| crystal | symmetry | system | method | remark | result |
|---|---|---|---|---|---|
| monoclinic CuZnAlSe3 | Cm, no. 8 | - | HISS | - | atomic volume 22 Å³ per atom |
| tetragonal CoPt4Ni | P4/mmm, no. 123 | ε_[100] = +1.5%, uniaxial | EAM (force field) | - | lowest ω_opt(Γ) (< 0 if imaginary) 58.39 1/cm |
| NaAlS2 | P-4m2 | - | LDA | - | lowest ω_opt(Γ) (< 0 if imaginary) 92.15 1/cm |
| Mg2AuGa3 | Pmm2 | - | HSE12+SOC | - | computed band gap 0.0 eV |
| ZnAg3 | Pmmm | - | PBEsol | - | resistivity ρ at 300 K 4 μΩ-cm |
| dhcp Pd | - | ε_[11-20] = +1.6%, uniaxial | MACE-MPA-0 (machine-learned potential) | - | energy difference ΔE with respect to the unstrained lattice 1.351 meV per atom; σ (uniaxial, tension positive) 1.636 GPa |
| Ge6SiC | P3m1 | - | HSE06 | without LO-TO splitting | highest-frequency Γ mode without LO–TO splitting 657 1/cm |
| orthorhombic BiAsO4 | Pbcn, no. 60 | - | PET-OMat-S (machine-learned potential) | - | Voigt–Reuss–Hill shear modulus 43.51 GPa; E_VRH 115.7 GPa; ν_H 0.330; longitudinal sound velocity v_l (polycrystalline) 4.917 km s⁻¹; isotropic aggregate V_S 2.478 km s⁻¹; elastic Debye temperature θ_D 346.7 K |
| V3Fe5 | R32 | - | PET-OMat-S (machine-learned potential) | - | atomic volume 12 Å³ per atom |
| rhombohedral ordered In0.5Al0.5P0.25Sb0.75 | R3m, no. 160 | at the lattice parameters of In2Ga2PSb3 | r²SCAN | - | lowest ω_opt(Γ) (< 0 if imaginary) 32.62 1/cm |
| rhombohedral BaScSe2 | R-3m, no. 166 | - | HSE06 | without LO-TO splitting | highest-frequency Γ mode without LO–TO splitting 222 1/cm |
| orthorhombic ordered Cd0.25Zn0.75O | Pmm2, no. 25 | - | PET-OMat-S+D3(BJ) (machine-learned potential) | - | atomic volume 13 Å³ per atom |
| trigonal Li3H2F | P-3m1, no. 164 | - | r²SCAN | without LO-TO splitting | highest-frequency Γ mode without LO–TO splitting 1144 1/cm |
| rhombohedral SrLa2SnO6 | R3, no. 146 | at the lattice parameters of CaLa2SnO6 | DD-r2SCANH | - | computed band gap 6.7 eV |
| cubic MoIn4 | Im-3m, no. 229 | - | HSE06 | - | K_0 79 GPa |
| trigonal Ga2AlAs3 | P3m1, no. 156 | +1.2% isotropic strain within the (0001) plane | PBEsol | - | lowest ω_opt(Γ) (< 0 if imaginary) 37.77 1/cm |